Relaxed structures from a DFT study of the gas-phase abstraction Sc(N(CH3)2)3 + H → Sc(CH3NCH2)(N(CH3)2)2 + H2

They can include metastable forms and fragments. Learned potentials proposed many of the starting structures.

The reactants' complex (6 C, 19 H, 3 N and 1 Sc atoms, doublet), relaxed in ωB97X-D3(BJ):
29
pbc="F F F"
Sc -0.811 -0.033 -0.799
C -1.516 -1.986 1.612
H -0.556 -1.642 2.035
H -1.458 -3.092 1.53
H -2.303 -1.759 2.361
N -1.77 -1.355 0.342
C -3.024 -1.779 -0.251
H -3.899 -1.535 0.387
H -3.184 -1.273 -1.224
H -3.053 -2.87 -0.447
C 0.407 2.76 -0.455
H 0 3.675 0.017
H 1.51 2.867 -0.477
H 0.039 2.723 -1.493
N -0.004 1.581 0.268
C 0.47 1.548 1.626
H 0.136 0.628 2.13
H 1.577 1.593 1.677
H 0.083 2.411 2.202
C 1.996 0.291 -1.984
H 1.311 0.739 -2.722
H 2.654 1.091 -1.586
H 2.646 -0.429 -2.518
N 1.253 -0.363 -0.936
C 2.089 -0.949 0.079
H 2.743 -0.193 0.56
H 1.475 -1.424 0.859
H 2.751 -1.725 -0.351
H -1.564 0.501 -2.442
